First-principles data

At the HSE06 level, the complex formed by a missing hafnium atom and a substitutional tungsten impurity at the hafnium site (V_Hf–W_Hf) in monoclinic HfO2 (net spin 1 μB at charge -1 and 0 μB at charge -2) (remark: one charge is never the lowest (negative U); from an extrapolated curve; such values missed their lab check) shows a relaxation energy (charge -1, from the geometry of charge -2) of 1.44 eV and a Huang Rhys factor (charge -1, from the geometry of charge -2) of 43.
At the r2SCAN level, a substitutional sulfur impurity at the oxygen site (S_O) in rutile SnO2 (net spin 1 μB at charge +1 and 0 μB at charge 0) (remark: one charge is never the lowest (negative U); from an extrapolated curve; such values missed their lab check) shows a relaxation energy (charge +1, from the geometry of charge 0) of 0.66 eV and a Huang Rhys factor (charge +1, from the geometry of charge 0) of 21.
According to DD-r2SCAN, a native phosphorus interstitial (P_i) in indium phosphide (InP) (net spin 0 μB at charge +3 and 1 μB at charge +2) (remark: one charge is never the lowest (negative U); such values missed their lab check) has a relaxation energy (charge +3, from the geometry of charge +2) of 0.59 eV and a relaxation energy (charge +2, from the geometry of charge +3) of 0.77 eV.
At the HSE06 level, the complex formed by interstitial hydrogen and a missing nitrogen atom (H_i–V_N) in β-Si3N4 (on the N site with 3 Si neighbours at a mean 1.74 Å, net spin 0 μB at charge -2 and 1 μB at charge -3) (remark: such values missed their lab check) shows a relaxation energy (charge -2, from the geometry of charge -3) of 1.14 eV, a Huang Rhys factor (charge -2, from the geometry of charge -3) of 21, an effective phonon energy (charge -2, along the -2/-3 configuration coordinate) of 48 meV, a relaxation energy (charge -3, from the geometry of charge -2) of 0.96 eV, a Huang Rhys factor (charge -3, from the geometry of charge -2) of 18 and an effective phonon energy (charge -3, along the -2/-3 configuration coordinate) of 45 meV.
According to HSE06, the complex formed by a missing gallium atom and a substitutional fluorine impurity at the oxygen site (V_Ga–F_O) in beta-Ga2O3 (on the Ga site with 4 O neighbours at a mean 1.84 Å and the O site with 3 Ga neighbours at a mean 1.91 Å, net spin 3 μB at charge +1 and 2 μB at charge 0, in a metastable form at charge +1) (remark: from an extrapolated curve; such values missed their lab check) has a relaxation energy (charge +1, from the geometry of charge 0) of 1.03 eV and a Huang Rhys factor (charge +1, from the geometry of charge 0) of 26.
At the HISS level, a substitutional iron impurity at the hafnium site (Fe_Hf) in hafnium zirconium oxide (HfZrO4) (space group Pc) (net spin 4 μB at charge +2 and 5 μB at charge +1, in a metastable form at charge +2) (remark: the same atoms are lower as another defect; may be a broken-symmetry spin state; the spin is unsure; such values missed their lab check) shows a relaxation energy (charge +2, from the geometry of charge +1) of 1.29 eV, a Huang Rhys factor (charge +2, from the geometry of charge +1) of 40, an effective phonon energy (charge +2, along the +2/+1 configuration coordinate) of 28 meV, a relaxation energy (charge +1, from the geometry of charge +2) of 1.42 eV, a Huang Rhys factor (charge +1, from the geometry of charge +2) of 42 and an effective phonon energy (charge +1, along the +2/+1 configuration coordinate) of 30 meV.
At the r2SCAN level, interstitial Si in 3C-SiC (space group F-43m) (net spin 1 μB at charge +3 and 2 μB at charge +2) (remark: the spin is unsure; depends on the cell's size; such values missed their lab check) shows a relaxation energy (charge +3, from the geometry of charge +2) of 0.13 eV, a Huang Rhys factor (charge +3, from the geometry of charge +2) of 1.4, an effective phonon energy (charge +3, along the +3/+2 configuration coordinate) of 63 meV, a relaxation energy (charge +2, from the geometry of charge +3) of 0.12 eV, a Huang Rhys factor (charge +2, from the geometry of charge +3) of 1.4 and an effective phonon energy (charge +2, along the +3/+2 configuration coordinate) of 55 meV.
At the HISS level, the complex formed by interstitial hydrogen and a substitutional hafnium impurity at the aluminum site (H_i–Hf_Al) in α-Al2O3 (space group R-3c) (net spin 1 μB at charge +1 and 0 μB at charge 0) (remark: one charge is never the lowest (negative U); such values missed their lab check) shows a relaxation energy (charge +1, from the geometry of charge 0) of 1.87 eV, a Huang Rhys factor (charge +1, from the geometry of charge 0) of 34, an effective phonon energy (charge +1, along the +1/0 configuration coordinate) of 48 meV, a relaxation energy (charge 0, from the geometry of charge +1) of 1.91 eV, a Huang Rhys factor (charge 0, from the geometry of charge +1) of 34 and an effective phonon energy (charge 0, along the +1/0 configuration coordinate) of 50 meV.
At the DD-r2SCAN level, the complex formed by interstitial carbon and substitutional germanium (C_i–Ge_Si) in Si (net spin 1 μB at charge +1 and 0 μB at charge 0) (remark: such values missed their lab check) shows a relaxation energy (charge +1, from the geometry of charge 0) of 0.10 eV, a Huang Rhys factor (charge +1, from the geometry of charge 0) of 3.1, an effective phonon energy (charge +1, along the +1/0 configuration coordinate) of 33 meV, a relaxation energy (charge 0, from the geometry of charge +1) of 0.11 eV, a Huang Rhys factor (charge 0, from the geometry of charge +1) of 3.1 and an effective phonon energy (charge 0, along the +1/0 configuration coordinate) of 34 meV.
At the HSE06 level, Zn on Hf's site in HfSiO4 (space group I41/amd) (net spin 0 μB at charge 0 and 1 μB at charge -1, in a metastable form at charge -1) (remark: a lower electronic state was found; one charge is never the lowest (negative U); such values missed their lab check) shows a relaxation energy (charge 0, from the geometry of charge -1) of 2.25 eV and a relaxation energy (charge -1, from the geometry of charge 0) of 4.74 eV.
At the r2SCAN level, the complex formed by a missing silicon atom and a substitutional phosphorus impurity at the silicon site (V_Si–P_Si) in α-quartz SiO2 (space group P3221) (net spin 1 μB at charge -2 and 0 μB at charge -3, in a metastable form at charge -2) (remark: one charge is never the lowest (negative U); an unsure charge correction; less sure for a partly filled level; such values missed their lab check) shows a relaxation energy (charge -2, from the geometry of charge -3) of 0.81 eV, a Huang Rhys factor (charge -2, from the geometry of charge -3) of 23, an effective phonon energy (charge -2, along the -2/-3 configuration coordinate) of 23 meV, a relaxation energy (charge -3, from the geometry of charge -2) of 0.94 eV, a Huang Rhys factor (charge -3, from the geometry of charge -2) of 25 and an effective phonon energy (charge -3, along the -2/-3 configuration coordinate) of 27 meV.
At the HISS level, the complex formed by a missing indium atom and a substitutional zinc impurity at the indium site (V_In–Zn_In) in bixbyite In2O3 (space group Ia-3) (on the In site with 6 O neighbours at a mean 2.18 Å and the In site with 6 O neighbours at a mean 2.19 Å, net spin 3 μB at charge +1 and 2 μB at charge 0) (remark: the same atoms are lower as another defect; the spin is unsure; such values missed their lab check) shows a relaxation energy (charge +1, from the geometry of charge 0) of 1.18 eV, a Huang Rhys factor (charge +1, from the geometry of charge 0) of 37, an effective phonon energy (charge +1, along the +1/0 configuration coordinate) of 28 meV, a relaxation energy (charge 0, from the geometry of charge +1) of 1.26 eV, a Huang Rhys factor (charge 0, from the geometry of charge +1) of 36 and an effective phonon energy (charge 0, along the +1/0 configuration coordinate) of 31 meV.